Task: estimate the PBE0-D3(BJ)//ωB97X-D3(BJ) result for the gas-phase dissociative electron attachment e⁻ + GaCpMe → GaCp + CH3⁻ (remark: not checked against measurements).
Answer: thermochemical onset at 0 K 0.39 eV

Q: What does PBEsol ΔSCF on r2SCAN+rVV10 geometries give for a C atom (bonded to H, 2 C and Pt; one of 3 alike) of intact adsorbed Pt(MeCp)Me3 on clean a-InGaZnO4 slab (surface coverage 0.86 nm⁻²) (remark: its lab check passed, but had no case like this; one small patch, and a learned potential made the glass)?
A: The C 1s core-electron binding energy (CEBE) from the adsorbate-free substrate's vacuum level on a scale anchored to one measured line is 290.75 eV.

Task: estimate the scalar-relativistic PBE0 result for the He + Be system (two neutral atoms in free space) (lowest-energy state found, with respect to the isolated atoms) (remark: not checked against measurements).
Answer: interatomic potential energy U(r) at r = 0.25 Å 181.4 eV, interatomic potential energy U(r) at r = 0.3 Å 131.6 eV, interatomic potential energy U(r) at r = 0.35 Å 97.52 eV, interatomic potential energy U(r) at r = 0.4 Å 73.16 eV, interatomic potential energy U(r) at r = 0.45 Å 55.33 eV and interatomic potential energy U(r) at r = 0.5 Å 42.12 eV

Q: What does DD-r2SCAN + one-dimensional multiphonon theory with HSE06 coupling give for Pd on Al's site in α-Al2O3 [R-3c] (net spin 0 μB at charge +1 and 1 μB at charge 0) (remark: such values missed their lab check badly, and real capture can be far faster)?
A: The hole trapping cross-section at 300 K, direct multiphonon mechanism, trap charge 0 before capture is 3.1e-24 cm².

Q: What does HSE06 give for substitutional S on the O site (S_O) in c-indium oxide (most stable configuration of each charge state) (remark: not checked against measurements)?
A: The relaxation volume in charge state +2 with the Fermi level at the valence band maximum is 15.4 Å^3, the relaxation volume of the defect with charge +2, electron chemical potential at the CBM is 27.3 Å^3, the minimum dE_f/dε over defect orientations for biaxial tensile strain in the (001) plane, q = +2, EF at the VBM is -250 meV/%, the maximum dE_f/dε over defect orientations for biaxial tensile strain in the (001) plane, q = +2, EF at the VBM is -25 meV/%, the strain sensitivity of the defect formation energy under [110] uniaxial tensile stress, signed minimum over orientations (q = +2, Fermi level at VBM) is -109 meV/% and the max ∂E_form/∂ε for [110] uniaxial stress, tension positive, maximum taken over orientations, charge state q = +2, εF = VBM is 20 meV/%.

Q: What does ωB97M-V//ωB97X-D3(BJ) give for the gas-phase dissociation GeCl3(NEt2)⁺ → GeCl3⁺ + NEt2 (remark: not checked against measurements; the ion is at best metastable)?
A: The ΔE of dissociation at 0 K is 3.27 eV.

Task: estimate the r2SCAN+rVV10 result for one Ne atom in amorphous SiBCN with 8% H (modelled as Si28B24N54C8H10) (at one cell's bottleneck, in a ring of 3 Si, 4 B, 1 C and 6 N atoms, centred 1.41 Å from the nearest atom of the undisturbed glass, closest contact Ne to H 1.88 Å) (remark: the glass is a bond-switching model).
Answer: jump length across the barrier 8.7 angstrom, max net atomic shift over the hop (glass atoms only) 0.0 angstrom, single-hop migration barrier from the shallower site (coarser settings) 0.93 eV and single-hop migration barrier from the deeper site (coarser settings) 0.94 eV

Q: What does HISS give for a vacancy of N next to a vacancy of Si in β-Si3N4 [P63/m] (on the N site with 3 Si neighbours at a mean 1.74 Å, net spin 1 μB at charge 0 and 0 μB at charge -1, in a metastable form at charge 0) (remark: such values missed their lab check)?
A: The vertical emission energy for radiative electron capture at charge state 0 is 3.90 eV, the vertical excitation energy from the defect level to the CBM, initial charge state -1 is 5.84 eV, the vertical emission energy for recombination of a valence band hole with the defect in charge state -1 is 0.78 eV and the vertical absorption energy for exciting a valence band electron to the defect at charge 0 is 2.73 eV.

Q: What does r2SCAN-D4/SMD//B3LYP-D4 give for aqueous Ge-H bond oxidation with AcOOH as the oxidant in the GeH(SiH3)F-H cluster used to model SiGe (microsolvated by 3 additional H2O, c(etchant) = 1 mol/L, oxidation in multiple steps) (remark: this method missed its lab check; B3LYP-D4 and ωB97M-V disagree, so the saddle may be misplaced; ωB97M-V's barriers for Ge and SiGe are far above those from measured etch rates)?
A: The maximum Gibbs energy rise from the reactants or any minimum to a later transition state at 25 °C is 61.7 kJ mol⁻¹ and the base-10 logarithm of the per-bond Eyring rate in s⁻¹ at 25 °C and an etchant concentration of 1 mol L⁻¹ is 2.0.

Q: What does r2SCAN ΔSCF on HSE06 geometries give for a C atom (bonded to 4 Si at 1.85 to 1.92 Å; 3.1 Å from the defect's centre; 5.3 Å into the 4H-SiC from the interface) at a C vacancy (charge +2; 3.8 Å into the 4H-SiC from the interface) in a stack of SiO2 on (11-20)-oriented SiC (4H polytype) (remark: atoms' shifts narrowly missed their lab check; one small model of the interface)?
A: The C 1s binding energy shift with respect to the same atom without the defect is 1.00 eV.

Q: What does a mean-field microkinetic model on optB88-vdW//rev-vdW-DF2 (worse than guessing on published processes) give for thermal ALD of RuSi on Ru/Si-terminated CsCl-type RuSi(110) from Ru(EtCp)2, then SiH3Cl (doses: 10 Pa for 2 s then 100 Pa for 10 s, with 5 s purges) (remark: this model missed its lab check; growth from the precursor alone may be false; the model has no sink for the precursor's carbon, so any that stays limits growth; saturation is unsure, as dense layers rebuild the surface; no growth of RuSi, with solid SiC favoured; that may be false, as this functional puts deposition too far uphill; not yet steady)?
A: The net Ru deposition per ALD cycle at 300 °C is 0.0086 atoms/nm², the net Si deposition per ALD cycle at 300 °C is 0.013 atoms/nm², the net Ru deposition per ALD cycle at 400 °C is 0.0056 atoms/nm² and the net Si deposition per ALD cycle at 400 °C is 0.0084 atoms/nm².

Task: estimate the transition-state theory on r2SCAN+rVV10 result for the reaction Hf(OiPr)4 → C12H27HfO4* + H* (by C-H scission; Hf(OiPr)4 = tetraisopropoxohafnium) at a full inhibitor layer of aniline (bound by aniline → C6H6N* + ½ H2; 2.0 per nm²) on W(110) (clean surface) (at a gas pressure of 10 Pa, in a 1.48 nm² simulation cell) (remark: not checked against measurements; assumes that the H is carried off; no path to this product was searched; with estimated vibrations).
Answer: log10(r_net / s⁻¹) per site at 150 °C, competing reactions neglected -4.0, log10(r_net / s⁻¹) per site at 250 °C, competing reactions neglected -0.8 and log10(r_net / s⁻¹) per site at 350 °C, competing reactions neglected -0.1